Simulation summary

V3Cr2Al2 (R-3m) | r2SCAN | nearest neighbours (V–Cr) 2.45 Å | nearest neighbours (Cr–Al) 2.58 Å
LaSCl (P4/nmm) | r2SCAN+rVV10 | nearest neighbours (La–S) 2.85 Å | nearest neighbours (La–Cl) 3.11 Å
FeCo3 (Imma) | r2SCAN | nearest neighbours (Co–Co) 2.39 Å | nearest neighbours (Fe–Co) 2.42 Å
tetragonal Hf4AlGe (No. 97) | r2SCAN | nearest neighbours (Al–Ge) 2.63 Å | nearest neighbours (Hf–Al) 2.86 Å
Cs2PrNdS4 (P2/m) | r2SCAN+rVV10 | nearest neighbours (Nd–S) 2.87 Å | nearest neighbours (Pr–S) 2.88 Å | nearest neighbours (Cs–S) 3.49 Å
tetragonal MgCrSi4O10 (No. 130) | r2SCAN+U | nearest neighbours (Si–O) 1.60 Å | nearest neighbours (Cr–O) 2.03 Å | nearest neighbours (Mg–O) 2.10 Å
Ba3CuTc2O9 (C2/m) | r2SCAN | nearest neighbours (Tc–O) 1.88 Å | nearest neighbours (Cu–O) 2.06 Å | nearest neighbours (Ba–O) 2.77 Å
tetragonal Fe4Pd4Pt (No. 139) | r2SCAN | nearest neighbours (Fe–Fe) 2.57 Å | nearest neighbours (Fe–Pd) 2.60 Å | nearest neighbours (Fe–Pt) 2.67 Å
monoclinic C2H10N2O6P2Zn2 (No. 14) | r2SCAN+rVV10 | nearest neighbours (N–H) 1.02 Å | nearest neighbours (H–C) 1.09 Å | nearest neighbours (H–P) 1.41 Å | nearest neighbours (P–O) 1.52 Å | nearest neighbours (Zn–O) 1.93 Å
monoclinic RuPtAs6 (No. 12) | r2SCAN | nearest neighbours (Ru–As) 2.43 Å | nearest neighbours (As–As) 2.48 Å | nearest neighbours (Pt–As) 2.49 Å
triclinic C12H26Cl2N2O2 (No. 2) | r2SCAN+rVV10 | nearest neighbours (H–O) 0.98 Å | nearest neighbours (H–N) 1.03 Å | nearest neighbours (C–H) 1.09 Å | nearest neighbours (H–Cl) 2.04 Å
monoclinic RbK2Tl3Br6 (No. 12) | r2SCAN+rVV10 | nearest neighbours (K–Br) 3.26 Å | nearest neighbours (Tl–Br) 3.26 Å | nearest neighbours (Rb–Br) 3.35 Å